Computed values

When orthorhombic La4P4SeS3 [Pmn21] is calculated with optB88-vdW (remark: doubtful: it includes the strain energy of another functional's geometry), the ΔH_mix relative to LaPS (Pnma) and LaPSe (Pnma) is 3.936 meV atom⁻¹.